Computed values

At the GGA-PBE level, CrTiTaO6 (#102) shows a net magnetic moment μ of 0.00 μB/atom.
In the lab, LuFe2 (Fd-3m) shows a saturation moment per atom of 0.99 μB (C15). According to r²SCAN, cubic Laves phase LuFe2 has a net magnetic moment μ of 1.24 μB/atom.